With PBEsol ΔSCF on r²SCAN+rVV10 geometries, we obtain for a Si atom (in SiH2; bonded to 2 H, and to 2 O of the surface) of reacted SiH2 (turned into H3OSi (with OH from the slab, on O)) on amorphous HfO2 with 6.7 OH per nm² (coverage 0.84 per nm²) (remark: not checked against measurements; one small patch, and a learned potential made the glass; other products may be lower; less sure, as electrons probably drifted into a level that the hole pulls down) a Si 2p3/2 chemical shift referenced to the silicon atom bonded to 2 H in the free SiH₂ molecule of -2.58 eV.
With HSE06-D3(BJ)//r²SCAN+rVV10, we obtain for the etch step H(g) → H (on the site's neighbour Ge), with the surface's Ge-Ge parted (the first reaction of H• near the Ge-Ge back bond of (*Ge)2(*GeBr)GeBr) on Ge(100)-(2×1), with one Br on each dimer atom (1.28 nm² cell) (remark: this method missed its lab check on barriers; a lower path may exist; another bond may react more easily; semilocal DFT tends to lower or remove radicals' barriers; the saddle may be that of another motion) a ΔE‡ relative to the adsorbed reactants of 0.05 eV, a transition state energy ETS referenced to the free reactants of 0.02 eV, an activation energy of the reverse reaction of 0.98 eV and a largest energy rise from any state to a later one on the reaction profile (overall barrier) of 0.05 eV.
With HSE06 on r²SCAN+rVV10 geometries, we obtain for perovskite BaTiO3 with 4 Ca for Ba and 4 Zr for Ti in 8 formula units (one quasi-random cell, stress-free) (remark: not checked against measurements; the perovskite cell's tilts and polarity may come from its cation order) a formation energy relative to 0.5 perovskite BaTiO₃ + 0.5 perovskite CaZrO₃ of 162.3 meV per formula unit.
With hybrid DFT (HSE06), we obtain for H interstitial near the Si(111) interface with Si₃N₄ (1.3 Å into the amorphous Si3N4 from interface 2, bonded to 1 N at charge +1, bonded to 1 N at charge -1, Fermi level at the VBM of Si, against H2 molecules) (remark: one site in one model; not checked against measurements) a defect formation energy in charge state +1 of -0.33 eV.
With r²SCAN ΔSCF on r²SCAN+rVV10 geometries, we obtain for a surface Ga atom (bonded to 5 O, and to O of the adsorbate; 1.8 Å below the adsorbate-free surface's top heavy atom) beside the adsorbed product of the step O-GaMe2* + N2O → O-GaMe(OMe)* + N2 (earlier: GaMe3 binds at O-H and loses Me as CH4) on hydroxylated β-Ga₂O₃(010) (5.8 terminal OH/nm², 5.8 bridging OH/nm²) (coverage 0.73 × 10¹⁴ cm⁻²) (remark: its lab check passed, but had no case like this; the product may have lower forms) a Ga 2p3/2 chemical shift referenced to the substrate's own Ga 2p3/2 line of -0.15 eV, a ΔBE_initial(Ga 2p3/2) vs. substrate peak of -0.36 eV and a Ga 2p3/2 XPS shift due to final-state effects, measured from the substrate's own peak of 0.21 eV.
With PBEsol on HSE06 geometries, we obtain for the V_{In}-O_{P} associate in zinc-blende indium phosphide (charge -1, spin 1/2, about Cs symmetry, nucleus: P with 4 In at 2.56 to 2.57 Å, 4.05 Å from the atom with the most spin) a Voronoi spin population of the atom of 0.044 electrons.
Calculations on a regular O atom near the interface of Al2O3 on cation-terminated In0.5Ga0.5As(001) (0.8 Å into the amorphous Al2O3 from interface 2, the lower cation-terminated (001) face of In0.5Ga0.5As against Al2O3, total charge +1, reaction: H in a bond of the channel → H on the interface's O) with HISS + transition-state theory with a kT/h prefactor (remark: one path at one site in one model; the bonds that change differ from those named; the products have a lower arrangement; not checked against measurements) yield a common logarithm of the zero-point-corrected back-reaction rate in s⁻¹ at 125 °C of 1.2 and a common logarithm of the zero-point-corrected back-reaction rate in s⁻¹ at 400 °C of 6.2.
With DFT (r2SCAN), we obtain for a Cu_{Zr} center in zirconium disilicide (Cmcm, orthorhombic) (remark: not checked against measurements) a Cu impurity formation energy, referenced to bulk Cu and bulk Zr of 3.71 eV.
Calculations on a Tc_{Zr} center in monoclinic zirconia (P2₁/c, monoclinic) (N↑ − N↓ equivalent to 2 μB at q = -3 and 1 μB at q = -4, higher-lying local minimum at q = -4) with hybrid DFT (HSE06) (remark: one charge is never the lowest (negative U); the spin is unsure; one charge would lose its carrier to a band; from an extrapolated curve; such values missed their lab check) yield an E(q = -4, Req of q = -3) − E(q = -4, Req of q = -4) of 1.07 eV and a mean number of phonons emitted (Huang–Rhys factor) on relaxing in charge state -4 from the charge -3 geometry of 33.
Calculations on V_O defect in the interface region of a-SiO₂ on a-InGaZnO₄ (6.4 angstroms inside the InGaZnO₄ (amorphous) from interface 1) with HISS (remark: one site in one model; one charge is only metastable; the defect moves or rebonds away from this site; a lower structure may be missing; the same calculation in HSE06 missed its lab check) yield an ε(+2/+1) − E_VBM, a-InGaZnO₄ of 4.89 eV.
Calculations on a Pb_{Mg} center in rock-salt magnesium oxide (charge +2, atom: O with 5 Mg at 2.12 to 2.17 Å and 1 Pb at 2.14 Å, 2.1 Å from the defect) with DFT (r2SCAN) yield an O Bader charge q (ground state) of -1.48 e and a Bader charge difference Δq of O (defective minus pristine crystal) of 0.19 e.
Calculations on the W_{In}-Sn_{In} associate in IGZO (P2/m, monoclinic) (ordered cation arrangement, In site with 6 O at 2.19 Å average plus In site with 6 O at 2.19 Å average, magnetization 1 μB in charge state +3, 2 μB in charge state +2, metastable geometry in charge state +3) with DFT (r2SCAN) (remark: the pair isn't bound at some charges; such barriers missed their lab check, and real ones can be far lower) yield a classical activation energy for hole capture at charge +2, from the CC diagram of 0.10 eV.